Calculations on V substituting for Mo in W2TiMoS8 (P3m1) (1 in 4) with HSE12s yield a density of states within about 0.4 eV of the Fermi level of 0.120 states/eV per atom.

Calculations on P incorporated on the Se sublattice (site 3 of 3) in monoclinic yttrium gold selenide Y6AuSe5 (C2/m, no. 12) (dopant: P, 20%) with SCAN+rVV10 yield a density of states within about 0.4 eV of the Fermi level of 0.402 states/eV per atom.

With DFT-HSE06, we obtain for cubic barium hafnium iron oxide Ba2HfFeO6 (Fm-3m, no. 225) (remark: doubtful: the run may have ended in a false, metastable or unconverged electronic or spin state) a density of states within about 0.4 eV of the Fermi level of 0.000 states/eV per atom and a largest spin moment on one atom of 1.904 μB.

Calculations on Ba2TiTaO6 (Fm-3m) with DFT-r2SCAN (remark: doubtful) yield a density of states within about 0.4 eV of the Fermi level of 0.232 states/eV per atom.

With DFT-HSE06, we obtain for Ni incorporated on the Co sublattice in orthorhombic hafnium cobalt germanide Hf2CoGe2 (Cmmm, no. 65) (1/6 substitution) a density of states within about 0.4 eV of the Fermi level of 0.317 states/eV per atom.

Calculations on Re substituting for Nb in Nb3Te (Pm-3n) (1 in 24) with DFT-r2SCAN yield a density of states within about 0.4 eV of the Fermi level of 0.518 states/eV per atom.

With DFT-PBEsol, we obtain for IrB (Cmcm) a density of states within about 0.4 eV of the Fermi level of 0.128 states/eV per atom.

With r²SCAN+SOC, we obtain for the neutral La vacancy in trigonal lanthanum aluminum silicide LaAl2Si2 (P-3m1, no. 164) (45-atom supercell) a density of states within about 0.4 eV of the Fermi level of 0.281 states/eV per atom.

Calculations on Zr4InTe8 (R-3m) with DFT-r2SCAN yield a density of states within about 0.4 eV of the Fermi level of 0.393 states/eV per atom.

Calculations on cubic manganese rhodium aluminum silicide Mn4Rh8Al3Si (Pm-3m, no. 221) with DFT-PBEsol yield a density of states within about 0.4 eV of the Fermi level of 0.457 states/eV per atom, a spin polarisation near the Fermi level of 75.76 %, a largest spin moment on one atom of 3.555 μB, a magnetocrystalline anisotropy (positive for an easy axis) of 0.000 meV/atom, a magnetocrystalline anisotropy per volume (positive for an easy axis) of 0.000 MJ/m³ and an orbital moment of the most magnetic element of 0.024 μB.

Calculations on hexagonal intermetallic TaCoAl (P-62m, no. 189) with revTPSS yield a density of states within about 0.4 eV of the Fermi level of 0.628 states/eV per atom.

With BEEF-vdW, we obtain for P substituting for S (site 5 of 7) in Ta2W2S7Te (P3m1) (1 in 21) a density of states within about 0.4 eV of the Fermi level of 0.363 states/eV per atom.